1. antifluorite Li2S (Fm-3m): TPSS (remark: doubtful: it includes the strain energy of another functional's geometry) formation enthalpy -1.43 eV/atom; vs measured: formation enthalpy -441.4 kJ/mol (298.15 K)
2. TiHfN (Cmmm): PET-MAD-S 1.6 (machine-learned potential) formation enthalpy -1.41 eV/atom
3. VTaSb₂O₁₀ (Cm): DFT-LDA formation enthalpy -2.21 eV/atom
4. ZnMgSiO₄ (Imma): GGA-PBE formation enthalpy -2.34 eV/atom
5. 1H-AlCaSi: GGA-PBEsol (remark: doubtful: it includes the strain energy of another functional's geometry) formation enthalpy -0.40 eV/atom
6. Re₂MoTi (Fm3̄m): GGA-PBE formation enthalpy -0.28 eV/atom
7. SC16 GaAs (Pa-3): PET-OMAD-S+D3(BJ) (machine-learned potential) formation enthalpy -0.17 eV/atom; vs measured: GaAs (F-43m): formation enthalpy -71 kJ/mol (298 K)
8. 2H-LiNbS2 (P63/mmc): GGA-PBE (remark: doubtful: it includes the strain energy of another functional's geometry) formation enthalpy -1.39 eV/atom
9. Ge₄SSe₂Te, sheet: r²SCAN (remark: doubtful: it includes the strain energy of another functional's geometry) formation enthalpy -0.08 eV/atom
10. AlBiS₃ (P3m1): PBE+D4 formation enthalpy -0.73 eV/atom
11. ordered SnS₀.₆Se₁.₄ (Cm), sheet, 1 monolayer: PBE+D3(BJ) formation enthalpy -0.32 eV/atom
12. Cd₁₀SeSTe₈ (Pm): PBE+D4 formation enthalpy -0.40 eV/atom